First-principles data

DFT-LDA predicts that Ba2Ag2S2Se [C2/m] has a CBM effective mass of 0.41 m0.

r²SCAN+D3(BJ)+SOC predicts that Rb<sub>2</sub>BaThSe<sub>4</sub> [No. 10] has a CBM effective mass of 0.72 m0.

TASK gives Li<sub>2</sub>RbPSeS<sub>3</sub> [No. 8] a CBM effective mass of 0.73 m0.

r²SCAN+D3(BJ) gives ordered MgS<sub>0.8</sub>Te<sub>0.2</sub> [No. 119] a CBM effective mass of 0.32 m0.

mBJ gives RbCs<sub>2</sub>TeH [No. 123] a CBM effective mass of 0.51 m0.

r²SCAN+D4 predicts that Ba<sub>2</sub>ZnF<sub>6</sub> [No. 164] has a CBM effective mass of 0.50 m0.

HSEsol gives MgAg<sub>2</sub>SnSe<sub>4</sub> [No. 121] a CBM effective mass of 0.13 m0.

DFT (PBEsol) gives Na2Al2Po3Te [Fmm2] a CBM effective mass of 0.25 m0.

DFT-LDA predicts that RbKH2I4 [I222] has a CBM effective mass of 0.79 m0.

r2SCAN meta-GGA gives B<sub>4</sub>PBiSb<sub>2</sub> [No. 160] (remark: doubtful) a CBM effective mass of 0.24 m0.

DFT (PBEsol) gives AlNbO<sub>4</sub> [No. 119] (remark: doubtful) a CBM effective mass of 0.53 m0.

r2SCAN meta-GGA gives Rb3Na3As2 [R-3m] a CBM effective mass of 0.13 m0.

r2SCAN meta-GGA gives cubic antiperovskite Rb<sub>3</sub>OBr a CBM effective mass of 0.36 m0.

HSE06 hybrid DFT predicts that CdTiBr6 [R-3] has a CBM effective mass of 0.93 m0.

r²SCAN+D4 gives Rb<sub>2</sub>LiInBr<sub>2</sub>Cl<sub>4</sub> [No. 2] a CBM effective mass of 0.69 m0.

r2SCAN meta-GGA predicts that Al<sub>4</sub>BiAsSb<sub>2</sub> [No. 160] has a CBM effective mass of 0.10 m0.

rVV10 gives BiSc3Te6 [R3m] (remark: doubtful: the gap is so narrow that the bands may be inverted) a CBM effective mass of 0.63 m0.

DFT (PBEsol) gives Na<sub>3</sub>Au<sub>3</sub>H<sub>4</sub>F<sub>2</sub> [No. 8] a CBM effective mass of 0.39 m0.

r2SCAN meta-GGA predicts that Ga3Al5As4P4 [R3m] has a CBM effective mass of 0.35 m0.

r²SCAN+rVV10 predicts that ordered Zr<sub>0.25</sub>Ti<sub>0.75</sub>S<sub>2</sub> [No. 166] (remark: doubtful: the gap is so narrow that the bands may be inverted) has a CBM effective mass of 0.53 m0.

DFT (PBEsol) gives GaAlAsSb [P3m1] (remark: doubtful: the gap is so narrow that the bands may be inverted) a CBM effective mass of 0.11 m0.

HLE17 gives GaBP<sub>2</sub> [No. 156] a CBM effective mass of 0.34 m0.

r²SCAN+D3(BJ)-ATM gives Rb<sub>2</sub>P<sub>3</sub>N<sub>3</sub> [No. 69] a CBM effective mass of 0.24 m0.

LDA+U predicts that AuSeO<sub>3</sub> [No. 2] (remark: doubtful) has a CBM effective mass of 0.65 m0.

AM05 predicts that ordered Zn<sub>0.5</sub>Hg<sub>0.5</sub>S [No. 31] has a CBM effective mass of 0.12 m0.

AM05 gives ordered Ga<sub>0.8</sub>Al<sub>0.2</sub>P [No. 119] (remark: doubtful) a CBM effective mass of 0.34 m0.

rVV10 gives Sc<sub>2</sub>S<sub>2</sub>BrI [No. 25] (remark: doubtful) a CBM effective mass of 1.74 m0.

DFT-LDA predicts that CsRbK<sub>2</sub>Zn<sub>2</sub>O<sub>4</sub> [No. 38] has a CBM effective mass of 0.61 m0.

r²SCAN+D3(BJ)-ATM predicts that HfTi2SiO8 [Cmm2] has a CBM effective mass of 1.43 m0.

HSE06 hybrid DFT gives YSc<sub>2</sub>In<sub>3</sub>Se<sub>6</sub> [No. 12] (remark: doubtful) a CBM effective mass of 0.95 m0.

DFT (PBEsol) predicts that Cs<sub>2</sub>SrS<sub>2</sub>O<sub>8</sub> [No. 166] has a CBM effective mass of 0.46 m0.

r2SCAN meta-GGA predicts that K<sub>2</sub>CaSn<sub>2</sub>S<sub>4</sub> [No. 12] has a CBM effective mass of 0.46 m0.